Calculated properties

crystal	space group	system	functional	remark	result	measured
orthorhombic Co₅B₁₆	Pmma	calculated at 300 K	r2SCAN	metallic, and in good metals electrons carry most of the heat; the lattice part leaves out scattering by electrons, so may be too high	lattice thermal conductivity (a) 11 W/(m K); lattice thermal conductivity (b) 19 W/(m K); lattice thermal conductivity (c) 15 W/(m K)	-
post-perovskite CaPtO₃	-	calculated at 600 K	r2SCAN	-	lattice thermal conductivity (a) 21 W/(m K); lattice thermal conductivity (b) 5.5 W/(m K); lattice thermal conductivity (c) 10 W/(m K)	-
orthorhombic perovskite PrGaO₃	-	calculated at 600 K	r2SCAN	-	lattice thermal conductivity 3.1 W/(m K); isotopically pure lattice thermal conductivity 3.1 W/(m K); lattice thermal conductivity in 100 nm grains 2.5 W/(m K); lattice thermal diffusivity 0.93 mm²/s; isochoric heat capacity 3.33 MJ/(m³ K); heat capacity weighted anharmonic linewidth percent of frequency 6.0	-
hexagonal CsNiI₃	P6₃/mmc	calculated at 300 K	r²SCAN+U+rVV10	-	lattice thermal conductivity 0.61 W/(m K); isotopically pure lattice thermal conductivity 0.61 W/(m K); lattice thermal conductivity in 100 nm grains 0.55 W/(m K); lattice thermal diffusivity 0.55 mm²/s; isochoric heat capacity 1.10 MJ/(m³ K); heat capacity weighted anharmonic linewidth percent of frequency 5.3	-
AgGaTe2	P-4m2	at 300 K	r²SCAN+rVV10	-	lattice thermal conductivity 2.2 W/(m K); isotopically pure lattice thermal conductivity 2.2 W/(m K); lattice thermal conductivity in 100 nm grains 1.6 W/(m K); lattice thermal diffusivity 1.7 mm²/s; isochoric heat capacity 1.33 MJ/(m³ K); heat capacity weighted anharmonic linewidth percent of frequency 3.7	AgGaTe2 (chalcopyrite, I-42d): thermal conductivity = 1 W/(m K) (300 K)
orthorhombic Mn₂TiS₄	Imma	calculated at 300 K	r2SCAN	metallic, and in good metals electrons carry most of the heat; the lattice part leaves out scattering by electrons, so may be too high	lattice thermal conductivity (a) 3.1 W/(m K); lattice thermal conductivity (b) 2.8 W/(m K); lattice thermal conductivity (c) 2.8 W/(m K)	-
rhombohedral NiAl₂GeO₆	R3	calculated at 300 K	r²SCAN+U	-	lattice thermal conductivity (a) 20 W/(m K); lattice thermal conductivity (b) 20 W/(m K); lattice thermal conductivity (c) 21 W/(m K)	-
scheelite-type ErVO₄	-	calculated at 600 K	r2SCAN	-	lattice thermal conductivity 3.5 W/(m K); isotopically pure lattice thermal conductivity 3.5 W/(m K); lattice thermal conductivity in 100 nm grains 2.9 W/(m K); lattice thermal diffusivity 1.1 mm²/s; isochoric heat capacity 3.29 MJ/(m³ K); heat capacity weighted anharmonic linewidth percent of frequency 3.7	-
MnV2O6	C2/c	at 600 K	r²SCAN+U	-	lattice thermal conductivity (a) 1.4 W/(m K); lattice thermal conductivity (b) 1.4 W/(m K); lattice thermal conductivity (c) 2.1 W/(m K)	-
monoclinic Sr₂Bi₂O₂Se₃	C2/m	calculated at 300 K	r2SCAN	-	lattice thermal conductivity 1.4 W/(m K); isotopically pure lattice thermal conductivity 1.5 W/(m K); lattice thermal conductivity in 100 nm grains 1.2 W/(m K); lattice thermal diffusivity 0.93 mm²/s; isochoric heat capacity 1.55 MJ/(m³ K); heat capacity weighted anharmonic linewidth percent of frequency 3.4	-
Mg4ZrN4	P-1	at 300 K	r2SCAN	-	lattice thermal conductivity 6.9 W/(m K); isotopically pure lattice thermal conductivity 6.9 W/(m K); lattice thermal conductivity in 100 nm grains 4.4 W/(m K); lattice thermal diffusivity 2.8 mm²/s; isochoric heat capacity 2.45 MJ/(m³ K); heat capacity weighted anharmonic linewidth percent of frequency 2.2	-
tetragonal GeVO₄	I4₁md	calculated at 600 K	r²SCAN+U	-	lattice thermal conductivity 8.7 W/(m K); isotopically pure lattice thermal conductivity 8.7 W/(m K); lattice thermal conductivity in 100 nm grains 6.5 W/(m K); lattice thermal diffusivity 2.2 mm²/s; isochoric heat capacity 3.92 MJ/(m³ K); heat capacity weighted anharmonic linewidth percent of frequency 3.6	-